First-principles data

crystal  case  functional  remark  adiabatic IP [eV]
gaseous Ga(tBu)  name: (tert-butyl)gallium  B2GP-PLYP-D3(BJ)//ωB97X-D3(BJ)  not checked against measurements  6.78